Relaxed structures from a DFT study of these cases:
- C on O's site with added H near the interface of amorphous Al2O3 on amorphous InGaZnO4
- C on O's site near the interface of amorphous Al2O3 on amorphous InGaZnO4

They can include metastable forms and reference structures, such as a clean host or a free molecule. Learned potentials proposed many of the starting structures, and made any amorphous part.

A periodic cell (Al52CGa20HIn20O157Zn20, charge +3), relaxed in r2SCAN:
271
Lattice="11 0 0 0 11 0 0 0 25.6374" pbc="T T T"
Ga 8.255 3.704 0.301
O 7.521 9.425 0.269
O 0.25 9.863 0.251
In 2.541 3.899 0.446
Zn 6.873 0.199 0.668
Zn 3.505 0.509 0.703
O 5.633 7.152 0.68
In 10.879 6.087 1.048
In 9.378 9.043 1.05
Ga 5.648 5.26 1.068
O 8.937 5.253 1.149
In 3.531 7.459 1.136
O 5.787 3.189 1.163
O 1.35 7.644 1.177
O 3.782 5.314 1.406
O 9.052 2.607 1.594
Zn 10.947 2.824 1.603
O 0.384 0.913 1.747
O 3.012 2.156 1.714
O 3.284 9.831 1.7
Zn 1.417 9.579 1.837
O 0.96 4.41 2.056
O 5.779 0.235 2.381
Ga 5.7 2.065 2.541
O 9.713 7.459 2.51
O 8.784 10.518 2.505
O 6.392 5.544 2.834
Zn 8.436 5.834 2.971
Ga 10.359 0.237 3.1
O 4.257 7.684 3.153
Ga 2.807 2.03 3.51
Zn 8.802 2.844 3.462
O 0.396 9.646 3.517
In 4.252 9.873 3.541
Ga 1.664 4.854 3.663
O 7.096 2.085 3.783
O 4.569 2.686 3.893
Zn 5.012 4.678 3.934
O 1.134 6.58 3.945
Ga 10.766 7.851 3.966
In 6.073 7.339 4.243
In 7.412 10.879 4.159
O 2.888 0.43 4.432
O 9.472 4.406 4.381
O 10.082 1.435 4.459
O 1.613 3.134 4.463
Zn 2.96 7.122 4.508
O 6.004 9.405 4.537
O 3.257 5.159 4.653
O 8.004 6.878 4.852
Zn 1.477 10.017 5.101
O 3.031 8.899 5.24
Ga 5.947 2.453 5.412
Zn 10.834 3.246 5.41
O 6.255 4.29 5.443
O 8.809 10.027 5.525
O 10.735 8.021 5.763
O 6.849 0.956 5.985
In 8.254 5.044 5.954
O 5.08 6.863 6.083
Zn 3.147 0.834 6.408
In 2.764 3.917 6.424
In 9.838 0.537 6.499
O 4.386 2.357 6.503
In 8.771 8.261 6.655
O 0.803 4.662 6.776
Zn 0.315 6.502 6.828
O 0.762 10.626 6.767
O 9.826 2.613 6.987
In 4.063 8.378 7.007
O 1.824 2.142 7.255
Zn 5.652 5.391 7.273
O 9.315 6.313 7.359
O 4.334 10.518 7.373
O 1.906 7.65 7.641
In 6.597 10.857 7.716
O 7.393 4.357 7.756
O 7.03 8.815 7.793
O 4.061 4.486 7.978
Ga 0.941 9.224 7.97
O 8.655 0.383 8.289
Ga 4.627 2.729 8.384
In 8.224 2.553 8.478
In 0.282 3.39 8.519
O 10.243 8.844 8.542
O 6.216 1.807 8.583
Zn 1.65 0.95 8.819
Zn 8.376 5.586 8.989
O 6.051 6.188 9.141
O 4.192 8.396 9.146
Ga 3.959 10.341 9.221
O 2.056 10.084 9.252
O 3.543 1.44 9.476
O 9.483 3.984 9.549
Zn 2.423 7.267 9.496
O 0.022 1.495 9.621
In 6.349 8.195 9.69
O 1.82 3.849 9.877
O 5.744 10.41 9.976
Ga 10.113 7.866 10.115
O 8.388 7.125 10.241
In 9.588 0.189 10.277
O 4.928 3.433 10.27
Ga 5.011 5.256 10.32
O 0.635 6.855 10.38
Zn 6.124 1.642 10.569
O 8.075 1.683 10.575
Ga 3.15 2.863 10.755
O 3.391 6.222 10.804
O 9.858 9.375 11.248
H 3.564 10.485 11.244
In 9.282 3.045 11.545
In 1.37 5.155 11.545
O 2.18 0.742 11.818
O 5.732 5.887 11.946
C 2.671 10.604 11.894
Zn 7.715 6.307 11.969
O 5.724 8.503 12.036
O 5.237 1.235 12.239
Ga 4.405 7.122 12.153
Zn 5.665 10.409 12.152
O 10.997 3.727 12.267
O 2.93 3.763 12.32
O 8.135 4.529 12.38
O 10.028 1.038 12.527
Ga 9.782 8.953 13.044
Ga 0.741 1.186 13.118
O 8.267 7.81 13.156
O 3.235 7.635 13.38
O 0.504 8.247 13.35
Ga 2.132 9.257 13.375
O 0.934 5.536 13.636
Ga 5.94 1.996 13.741
O 7.772 2.185 13.843
Zn 3.925 4.196 13.836
Ga 6.686 8.424 13.844
O 5.809 3.803 13.967
Al 7.724 4.061 14.024
Al 0.089 4.031 14.066
O 6.391 10.224 14.067
O 1.192 10.753 14.134
O 1.023 2.525 14.26
O 9.441 9.929 14.539
Al 0.645 6.957 14.568
In 9.211 1.012 14.794
O 9.434 3.927 14.797
O 7.388 5.598 14.968
O 3.028 9.314 15.094
O 4.039 5.742 15.215
O 5.662 7.624 15.203
Al 3.59 7.587 15.302
O 5.284 1.42 15.406
O 10.153 7.195 15.465
O 3.098 3.449 15.687
O 1.934 6.859 15.72
Al 6.174 10.912 15.703
Al 5.749 5.704 15.759
Al 1.858 10.443 15.796
O 0.672 4.271 16.011
Al 8.61 6.448 15.978
Al 9.785 8.937 15.982
Al 1.327 2.51 16.052
Al 2.377 5.109 16.052
O 7.81 0.264 16.27
O 2.236 1.044 16.324
O 10.469 1.896 16.323
O 8.148 8.208 16.304
Al 4.561 2.741 16.436
O 0.36 9.636 16.45
Al 9.722 3.561 16.633
O 5.675 4.118 16.717
O 5.482 9.724 16.782
Al 6.485 8.203 16.954
O 7.997 2.805 17.192
O 8.864 5.14 17.155
O 6.575 6.381 17.339
O 3.901 7.672 17.263
Al 7.207 4.34 17.591
O 2.646 10.153 17.669
Al 7.851 1.159 17.799
O 2.473 5.217 17.816
Al 4.128 9.314 17.845
O 4.224 1.979 17.959
O 1.465 2.598 18.038
Al 2.568 1.073 18.173
Al 0.892 9.562 18.162
Al 2.695 6.877 18.336
O 10.245 3.496 18.457
O 6.418 0.537 18.637
Al 1.119 4.317 18.642
O 1.326 7.926 18.592
Al 10.839 1.809 18.736
O 6.72 8.495 18.715
O 10.147 9.087 18.677
O 9.285 0.832 18.773
O 0.831 0.224 18.852
O 0.063 5.729 18.89
Al 7.156 6.769 19.148
Al 9.399 5.025 19.214
O 7.408 4.725 19.306
O 8.89 6.805 19.33
Al 10.635 7.419 19.315
Al 5.066 1.514 19.489
O 4.498 9.336 19.623
Al 9.419 10.319 19.7
Al 6.328 9.96 19.8
O 3.283 0.88 19.894
O 3.429 6.724 19.938
O 1.861 4.229 20.328
O 5.912 6.378 20.358
O 0.412 1.92 20.483
O 5.951 2.788 20.467
O 7.926 10.204 20.533
Al 0.931 0.192 20.757
Al 6.112 4.61 20.788
Al 4.8 7.748 20.751
O 5.511 0.341 20.884
O 9.723 4.677 20.938
O 2.015 9.741 20.855
O 0.048 7.45 21.038
Al 3.71 10.461 20.954
Al 2.919 5.466 21.06
O 10.386 10.398 21.124
Al 1.292 3.001 21.484
O 6.15 8.773 21.458
O 4.344 4.563 21.639
Al 6.559 1.635 21.824
Al 0.01 5.753 21.827
Al 1.619 8.147 21.782
O 3.568 8.211 22.025
Al 7.542 9.6 22.149
O 1.787 6.255 22.158
O 8.227 2.309 22.259
O 7.145 4.827 22.304
Al 8.826 4.16 22.387
O 2.664 2.44 22.515
O 0.966 0.453 22.569
O 0.398 3.958 22.625
O 3.826 10.906 22.768
Al 4.117 3.356 22.913
Al 10.568 10.217 22.897
O 6.944 0.082 23.031
O 9.013 9.052 23.001
O 5.574 2.373 23.138
O 9.73 5.896 23.1
Al 2.442 0.836 23.327
O 0.736 8.835 23.291
O 4.983 6.406 23.645
Al 6.542 5.728 23.713
Al 4.099 7.876 23.657
Al 9.228 7.431 23.75
Al 5.303 10.796 23.751
Al 8.655 1.672 23.876
O 9.959 0.492 24.221
O 9.28 3.495 24.22
O 7.539 7.13 24.219
Al 0.063 3.884 24.311
O 5.319 9.093 24.266
O 4.032 3.455 24.688
O 2.802 8.025 24.821
O 2.126 0.496 24.99
Al 5.679 2.607 25.016
Al 1.02 8.36 25.015
O 6.665 4.58 25.109
O 5.147 0.777 25.249
O 7.458 1.915 25.192
O 0.967 5.122 25.153
O 10.229 7.63 25.22
Al 6.503 8.178 25.218
O 0.58 2.541 25.339
Al 0.414 0.698 25.502

A periodic cell (Al52CGa20HIn20O157Zn20, charge +3), relaxed in r2SCAN:
271
Lattice="11 0 0 0 11 0 0 0 25.6374" pbc="T T T"
O 7.591 9.467 0.244
Ga 8.301 3.755 0.3
O 0.281 9.909 0.277
In 2.602 3.953 0.474
Zn 6.96 0.247 0.651
Zn 3.555 0.504 0.651
O 5.681 7.19 0.651
Ga 5.717 5.309 1.057
O 8.959 5.339 1.087
In 10.934 6.138 1.134
In 3.56 7.487 1.133
In 9.419 9.064 1.088
O 5.888 3.232 1.158
O 1.381 7.7 1.161
O 3.865 5.353 1.376
O 3.107 2.192 1.593
O 9.104 2.662 1.585
Zn 0.007 2.909 1.634
O 3.348 9.795 1.598
O 0.443 0.986 1.764
Zn 1.473 9.616 1.868
O 0.912 4.514 2.194
O 5.848 0.271 2.339
Ga 5.776 2.101 2.531
O 8.818 10.594 2.482
O 9.67 7.532 2.608
O 6.404 5.582 2.861
Zn 8.453 5.818 2.94
Ga 10.39 0.31 3.086
O 4.243 7.698 3.158
Ga 2.819 2.013 3.375
Zn 8.814 2.873 3.459
O 0.417 9.739 3.541
In 4.293 9.878 3.479
O 7.12 2.108 3.821
O 4.567 2.702 3.835
Zn 4.928 4.712 3.855
O 1.116 6.782 3.87
Ga 1.347 4.919 3.955
Ga 10.763 8.007 4.045
O 2.931 0.364 4.121
In 7.383 10.905 4.098
O 9.332 4.527 4.246
O 1.638 3.002 4.338
In 6.018 7.329 4.298
O 10.058 1.452 4.492
Zn 2.936 7.159 4.519
O 6.031 9.389 4.471
O 3.194 5.179 4.588
Zn 1.656 10.221 5.025
O 7.886 6.897 5.071
O 3.038 8.919 5.319
Ga 5.711 2.421 5.392
O 6.111 4.248 5.499
O 8.717 10.002 5.503
Zn 0.034 2.935 5.57
O 6.516 0.871 5.886
O 0.795 4.828 5.871
In 8.254 4.966 5.933
O 10.702 8.163 5.892
O 4.948 6.869 6.112
In 2.718 3.91 6.259
In 9.735 0.484 6.473
O 4.107 2.258 6.517
Zn 0.285 6.446 6.712
In 8.613 8.214 6.662
O 0.798 10.714 6.723
O 9.708 2.545 7.042
Zn 2.603 0.844 7.144
O 1.438 2.417 7.122
In 3.967 8.366 7.13
Zn 5.65 5.373 7.171
O 9.393 6.241 7.327
O 1.785 7.567 7.646
In 6.284 10.791 7.585
Ga 0.675 9.098 7.662
O 4.06 10.492 7.66
O 7.404 4.373 7.778
O 6.812 8.77 7.766
O 3.94 4.431 7.956
O 8.324 0.386 8.094
Ga 4.383 2.557 8.381
In 8.027 2.508 8.463
O 10.012 8.903 8.507
O 5.985 1.685 8.67
In 0.173 2.832 8.739
Zn 8.613 5.473 8.963
O 5.803 6.085 9.082
O 3.175 1.367 9.275
O 4.158 8.447 9.296
O 1.651 9.687 9.302
Ga 3.451 10.34 9.524
O 9.467 3.812 9.595
Zn 2.227 7.593 9.606
Ga 4.367 5.147 9.661
In 6.373 8.011 9.725
O 10.497 1.137 9.835
O 1.597 3.816 9.895
Ga 10.099 7.934 10.109
In 8.81 10.848 10.072
O 8.473 7.026 10.172
O 4.554 3.381 10.257
O 0.57 6.904 10.475
Zn 0.806 10.929 10.484
O 7.836 1.75 10.585
O 7.011 9.898 10.565
Zn 5.935 2.014 10.685
O 3.264 6.191 10.735
Ga 2.771 2.647 10.802
O 10.126 9.504 11.253
In 1.226 5.17 11.543
O 1.866 1.18 11.574
In 9.206 2.91 11.553
C 3.466 9.794 11.568
O 6.058 7.165 11.769
Zn 7.889 6.413 11.982
Ga 4.329 7.008 12.028
O 4.558 9.453 12.058
Zn 6.271 10.523 12.214
O 5.364 1.274 12.344
O 2.772 3.858 12.285
O 10.986 3.535 12.358
O 8.21 4.596 12.377
O 9.938 1.073 12.822
Ga 0.665 1.691 12.829
O 8.458 7.924 13.141
Ga 9.923 9.128 13.087
Ga 2.29 9.109 13.197
O 3.231 7.355 13.356
O 0.579 8.373 13.534
O 0.629 5.651 13.61
H 2.427 0.465 13.696
Ga 5.93 2.223 13.776
O 7.739 2.354 13.938
Zn 3.632 4.083 13.879
O 5.639 4.07 13.944
O 1.655 10.922 13.92
Al 8.024 4.129 14.044
O 6.549 10.122 14.105
Al 0.172 4.06 14.196
O 1.12 2.551 14.34
Ga 7.156 8.401 14.331
Al 0.585 7.017 14.705
O 9.536 9.964 14.675
In 9.277 1.082 14.851
O 9.56 3.83 14.894
O 7.543 5.577 14.975
O 3.155 9.22 14.962
O 3.989 5.673 15.234
O 5.7 7.442 15.165
Al 3.659 7.495 15.229
Al 5.752 5.395 15.309
O 5.34 1.462 15.391
O 1.969 6.854 15.748
O 10.143 7.253 15.733
Al 2.083 10.403 15.729
Al 6.233 10.927 15.68
O 3.151 3.421 15.759
O 0.778 4.301 16.041
Al 1.414 2.498 16.109
Al 2.44 5.121 16.138
O 7.987 8.293 16.121
Al 8.547 6.484 16.212
Al 9.866 9.014 16.184
O 7.846 0.334 16.269
O 2.342 1.02 16.306
O 0.559 9.667 16.321
O 10.572 1.892 16.449
Al 4.633 2.74 16.478
Al 9.771 3.526 16.737
O 5.758 4.127 16.655
O 5.514 9.703 16.709
Al 6.316 8.046 16.95
O 8.988 5.097 17.214
O 8.043 2.831 17.26
O 4.08 7.648 17.304
O 6.895 6.351 17.372
Al 7.252 4.409 17.604
O 2.77 10.131 17.606
Al 7.881 1.175 17.827
O 2.569 5.221 17.883
Al 4.243 9.32 17.872
O 4.308 1.982 17.986
O 1.574 2.593 18.038
Al 1.026 9.576 18.041
Al 2.662 1.065 18.17
Al 2.804 6.89 18.367
O 10.148 9.092 18.36
O 10.347 3.483 18.513
O 1.407 7.951 18.543
O 6.456 0.505 18.629
O 9.345 0.81 18.743
Al 10.912 1.778 18.68
Al 1.193 4.303 18.68
O 6.718 8.474 18.672
O 0.915 0.194 18.79
O 0.142 5.727 18.854
Al 9.473 5.03 19.217
Al 7.252 6.793 19.182
Al 10.742 7.408 19.243
O 7.495 4.734 19.339
O 8.992 6.852 19.303
Al 5.133 1.497 19.518
O 4.558 9.333 19.638
Al 9.488 10.269 19.603
Al 6.385 9.939 19.798
O 3.355 0.847 19.883
O 3.479 6.739 19.982
O 5.972 6.376 20.343
O 0.493 1.895 20.433
O 1.898 4.232 20.362
O 6.025 2.783 20.459
O 8.014 10.137 20.473
Al 1.006 0.171 20.706
Al 6.183 4.608 20.796
Al 4.869 7.739 20.787
O 2.085 9.733 20.827
O 5.591 0.331 20.889
O 9.797 4.718 20.94
O 0.146 7.471 20.968
O 10.479 10.317 21.018
Al 3.773 10.434 20.977
Al 2.971 5.463 21.091
O 6.232 8.764 21.437
Al 1.309 2.984 21.496
O 4.402 4.55 21.628
Al 6.634 1.647 21.835
Al 0.073 5.789 21.825
Al 1.685 8.167 21.782
O 3.635 8.272 22.026
Al 7.614 9.609 22.128
O 1.842 6.28 22.172
O 8.299 2.334 22.251
O 7.214 4.852 22.299
Al 8.899 4.195 22.396
O 1.008 0.454 22.505
O 2.703 2.445 22.507
O 0.438 3.967 22.639
Al 10.621 10.227 22.849
O 3.877 10.931 22.763
Al 4.163 3.353 22.915
O 7.008 0.089 22.998
O 9.085 9.073 22.97
O 5.628 2.381 23.125
O 9.8 5.951 23.089
Al 2.469 0.839 23.306
O 0.782 8.853 23.278
O 5.039 6.446 23.557
Al 6.593 5.768 23.696
Al 4.151 7.91 23.664
Al 5.365 10.831 23.741
Al 9.285 7.467 23.771
Al 8.74 1.723 23.876
O 10.027 0.521 24.178
O 9.331 3.546 24.211
O 7.585 7.175 24.195
Al 0.118 3.922 24.338
O 5.374 9.127 24.253
O 4.088 3.49 24.677
O 2.835 8.029 24.799
O 2.142 0.503 24.959
Al 5.734 2.644 25.012
Al 1.056 8.399 25.028
O 6.707 4.619 25.084
O 5.211 0.81 25.23
O 7.521 1.947 25.169
O 1.016 5.141 25.213
O 10.272 7.668 25.24
Al 6.564 8.226 25.213
O 0.602 2.567 25.352
Al 0.45 0.734 25.517

A periodic cell (Al52CGa20HIn20O157Zn20, charge +5), relaxed in r2SCAN:
271
Lattice="11 0 0 0 11 0 0 0 25.6374" pbc="T T T"
Ga 8.295 3.723 0.279
O 7.532 9.463 0.268
O 0.235 9.911 0.259
In 2.563 3.901 0.529
Zn 6.917 0.245 0.68
Zn 3.509 0.544 0.66
O 5.676 7.195 0.75
Ga 5.669 5.261 1.02
In 9.382 9.057 1.041
O 8.992 5.27 1.124
In 10.948 6.115 1.128
In 3.504 7.441 1.119
O 5.801 3.177 1.168
O 1.354 7.713 1.189
O 3.829 5.324 1.401
O 9.102 2.595 1.534
Zn 10.994 2.893 1.659
O 3.264 9.932 1.709
O 0.424 0.96 1.77
O 3.117 2.163 1.754
Zn 1.415 9.645 1.833
O 0.929 4.468 2.254
O 5.795 0.24 2.419
O 9.738 7.519 2.528
O 8.762 10.552 2.483
Ga 5.623 2.082 2.559
O 6.389 5.467 2.78
Zn 8.504 5.799 2.92
Ga 10.332 0.283 3.055
O 4.183 7.738 3.084
Zn 8.712 2.846 3.349
Ga 2.804 2.027 3.535
In 4.239 9.896 3.519
O 0.415 9.743 3.555
O 7.04 2.127 3.794
Zn 4.884 4.691 3.831
In 6.087 7.332 3.855
Ga 10.841 7.96 3.94
O 4.552 2.673 3.988
Ga 1.403 4.864 4.019
O 1.165 6.719 3.95
In 7.342 10.951 4.114
O 9.404 4.372 4.298
O 9.973 1.44 4.436
O 1.587 2.948 4.508
O 3.018 0.482 4.555
Zn 3.032 7.075 4.582
O 5.99 9.367 4.561
O 3.185 5.094 4.66
O 7.957 6.813 4.67
Zn 1.629 10.158 5.037
O 3.049 8.898 5.25
Zn 10.744 3.135 5.336
O 6.146 4.338 5.392
Ga 5.881 2.502 5.474
O 8.688 10.051 5.479
O 5.11 6.858 5.679
In 8.161 4.944 5.841
O 10.556 8.079 5.782
O 6.841 1.044 6.016
O 0.771 4.739 6.017
In 8.45 8.139 6.265
In 9.827 0.513 6.398
In 2.716 3.946 6.487
Zn 3.12 0.903 6.575
In 4.632 8.591 6.626
Zn 0.04 6.3 6.743
O 0.756 10.617 6.71
O 4.432 2.517 6.777
Zn 5.519 5.438 6.941
O 9.992 2.531 7.07
O 9.115 6.294 7.236
Ga 0.4 8.928 7.337
O 4.467 10.598 7.312
O 6.816 8.675 7.473
O 7.445 4.11 7.609
O 1.374 7.44 7.622
O 2.067 2.288 7.693
In 6.65 10.822 7.656
O 3.711 5.241 7.767
O 8.646 0.374 8.164
In 8.147 2.428 8.517
Ga 4.476 2.191 8.641
In 0.278 3.009 8.699
O 4.063 8.274 8.664
O 10.128 9.058 8.662
O 6.2 1.625 8.895
Zn 8.317 5.398 8.89
O 6.122 5.975 8.882
Zn 2.356 7.121 9.173
Ga 4.276 10.015 9.217
Ga 4.516 5.252 9.419
In 6.619 7.936 9.495
O 3.679 0.735 9.553
O 9.401 3.795 9.638
O 6.116 10.038 9.73
O 0.081 1.233 9.801
Zn 1.851 0.774 9.895
O 4.327 3.484 10.005
O 1.485 4.084 10.032
In 9.58 10.869 10.006
O 8.509 6.969 10.116
Ga 10.137 7.887 10.118
O 3.511 6.315 10.538
O 0.625 6.909 10.45
O 1.752 9.792 10.523
O 8.18 1.353 10.678
Zn 6.306 0.76 10.755
Ga 2.829 3.376 11.108
O 3.801 9.261 11.146
O 9.763 9.294 11.292
C 2.513 9.383 11.414
O 6.168 7.466 11.529
In 8.964 2.993 11.633
In 0.728 5.234 11.636
O 2.255 1.703 11.73
Ga 4.415 7.439 11.663
Zn 7.909 6.612 12.066
O 5.224 1.232 12.298
O 10.831 3.364 12.408
O 8.168 4.752 12.441
O 2.737 4.516 12.547
O 10.239 0.465 12.936
Zn 3.56 0.706 12.901
Ga 0.764 1.479 12.876
H 2.995 6.428 13.128
Ga 9.869 9.426 13.146
O 3.442 7.293 13.238
O 8.455 8.012 13.301
Ga 2.106 9.124 13.344
O 7.933 2.237 13.632
O 0.17 5.649 13.615
O 0.446 8.408 13.596
Ga 6.117 1.95 13.712
O 2.006 0.027 13.784
O 5.891 3.803 13.894
Zn 4.029 4.278 13.917
Al 7.744 4.171 14.063
Al 10.955 3.987 14.239
O 6.433 10.266 14.233
O 0.861 2.446 14.396
Ga 7.186 8.654 14.415
Al 0.436 7.004 14.696
In 9.319 1.056 14.901
O 3.118 9.175 14.949
O 9.395 9.95 14.87
O 9.333 3.797 14.986
O 7.46 5.676 15.042
O 4.136 5.748 15.345
O 5.699 7.654 15.345
O 5.312 1.492 15.363
Al 3.716 7.541 15.383
O 1.985 6.772 15.46
O 3.153 3.474 15.656
Al 2.141 10.495 15.692
Al 5.837 5.781 15.847
Al 6.185 10.989 15.795
O 10.184 7.268 15.888
O 0.733 4.322 15.962
Al 1.345 2.539 16.113
Al 2.421 5.114 16.064
Al 8.589 6.514 16.184
O 7.795 0.461 16.326
O 2.33 1.102 16.296
O 8.035 8.298 16.268
Al 9.881 9.034 16.326
O 0.599 9.739 16.28
Al 4.62 2.794 16.432
O 10.51 1.922 16.558
O 5.748 4.155 16.727
Al 9.636 3.53 16.803
O 5.491 9.787 16.874
Al 6.419 8.223 17.049
O 8.87 5.146 17.274
O 3.893 7.707 17.313
O 7.991 2.859 17.412
O 6.661 6.399 17.429
O 2.771 10.218 17.59
Al 7.193 4.394 17.727
O 2.48 5.275 17.815
Al 7.853 1.199 17.913
Al 4.179 9.339 17.942
O 4.304 2.029 17.954
O 1.551 2.655 18.028
Al 1.035 9.657 18.007
Al 2.653 1.138 18.159
O 10.112 9.162 18.317
Al 2.701 6.908 18.403
O 10.32 3.547 18.534
O 1.349 8.024 18.534
O 6.432 0.54 18.701
Al 10.882 1.816 18.672
Al 1.147 4.347 18.679
O 0.905 0.242 18.79
O 9.321 0.845 18.806
O 6.713 8.512 18.781
O 0.113 5.79 18.859
Al 9.45 5.097 19.238
Al 10.703 7.468 19.25
Al 7.195 6.812 19.261
O 8.947 6.91 19.311
O 7.439 4.825 19.418
Al 5.102 1.559 19.518
Al 9.451 10.296 19.628
O 4.519 9.365 19.692
O 3.341 0.916 19.871
Al 6.351 9.992 19.869
O 3.421 6.763 19.988
O 0.468 1.923 20.432
O 1.869 4.27 20.358
O 5.913 6.428 20.432
O 5.976 2.841 20.48
O 7.989 10.178 20.527
Al 0.975 0.198 20.709
Al 4.813 7.793 20.817
O 5.542 0.39 20.928
Al 6.121 4.654 20.864
O 9.764 4.756 20.949
O 2.088 9.779 20.854
O 0.121 7.505 20.971
O 10.471 10.304 21.018
Al 3.752 10.529 20.985
Al 2.926 5.496 21.119
Al 1.281 3.013 21.491
O 6.174 8.828 21.499
O 4.355 4.6 21.694
Al 0.036 5.818 21.835
Al 1.661 8.192 21.795
Al 6.585 1.69 21.853
O 3.584 8.22 22.073
O 1.787 6.295 22.199
Al 7.586 9.637 22.173
O 8.257 2.356 22.257
O 7.184 4.869 22.341
Al 8.877 4.209 22.408
O 0.965 0.477 22.516
O 2.667 2.461 22.513
O 0.399 3.975 22.644
O 3.842 10.943 22.787
Al 10.598 10.235 22.852
O 6.983 0.12 23.042
Al 4.111 3.374 22.955
O 9.059 9.085 22.997
O 9.764 5.954 23.103
O 5.585 2.41 23.153
Al 2.43 0.855 23.315
O 0.762 8.871 23.287
Al 6.575 5.766 23.743
O 5.01 6.437 23.723
Al 4.114 7.902 23.701
Al 9.253 7.47 23.779
Al 5.332 10.82 23.76
Al 8.683 1.703 23.869
O 9.992 0.531 24.188
O 9.314 3.536 24.224
O 7.563 7.174 24.239
Al 0.104 3.918 24.345
O 5.33 9.123 24.287
O 4.03 3.453 24.725
O 2.8 8.054 24.836
O 2.11 0.521 24.973
Al 5.691 2.611 25.031
Al 1.017 8.404 25.025
O 6.693 4.603 25.122
O 7.481 1.944 25.18
O 1.014 5.125 25.236
O 10.26 7.651 25.236
Al 6.511 8.209 25.241
O 5.179 0.791 25.262
O 0.602 2.576 25.383
Al 0.408 0.74 25.508
